DFT results

titanium gold tin carbide Ti₄AuSnC₂ (P6̄m2) | r2SCAN meta-GGA | ρλ along the worst axis 29.8 ×10⁻¹⁶ Ω m²
Ta-Mo compound Ta₃Mo (Cmmm) | r2SCAN meta-GGA | ρλ along the worst axis 8.78 ×10⁻¹⁶ Ω m²
La3Cu6Ga5 (Immm) | r2SCAN meta-GGA | ρλ along the worst axis 25.2 ×10⁻¹⁶ Ω m²
lanthanum copper zinc germanide La₂Cu₃ZnGe₄ (P4̄m2) | r2SCAN meta-GGA | ρλ along the worst axis 28.0 ×10⁻¹⁶ Ω m²
Ti-Cr-Rh compound Ti₄CrRh₃ (P4/mmm) | r2SCAN meta-GGA | ρλ along the worst axis 24.4 ×10⁻¹⁶ Ω m² | degree of spin polarization of the current -4 %
lanthanum thorium nitride La₃ThN₄ (Cmmm) | r2SCAN meta-GGA | ρλ along the worst axis 24.7 ×10⁻¹⁶ Ω m²
CaIrGe₂Si (I4mm) | r2SCAN meta-GGA | ρλ along the worst axis 21.2 ×10⁻¹⁶ Ω m²
Ti3Fe2 (P4/mmm) | r2SCAN meta-GGA | ρλ along the worst axis 33.5 ×10⁻¹⁶ Ω m²
Sc4Ni2RhZn (R-3m) | r2SCAN meta-GGA | ρλ along the worst axis 11.7 ×10⁻¹⁶ Ω m²
Ba8MgAg2 (Cm) | r2SCAN meta-GGA | ρλ along the worst axis 76.3 ×10⁻¹⁶ Ω m² | degree of spin polarization of the current -16 %
BaCu2Sn2 (C2/m) | r2SCAN meta-GGA | ρλ along the worst axis 26.0 ×10⁻¹⁶ Ω m²
Ce6PaO12 (R-3) | r2SCAN+U | ρλ along the worst axis 207 ×10⁻¹⁶ Ω m² | degree of spin polarization of the current 100 %
V-Ni-Zn compound VNi₆Zn (P4/mmm) | r2SCAN meta-GGA | ρλ along the worst axis 24.5 ×10⁻¹⁶ Ω m² | degree of spin polarization of the current -9 %
In-Ga-Sn compound In₃Ga₂Sn₃ (Immm) | r2SCAN meta-GGA | ρλ along the worst axis 9.35 ×10⁻¹⁶ Ω m²
Mg-Ti-Pd compound Mg₃TiPd₄ (P4/mmm) | r2SCAN meta-GGA | ρλ along the worst axis 11.1 ×10⁻¹⁶ Ω m²
Pd-Cu-Ag compound Pd₁₂CuAg₃ (P4/mmm) | r2SCAN meta-GGA | ρλ along the worst axis 9.25 ×10⁻¹⁶ Ω m² | degree of spin polarization of the current 10 %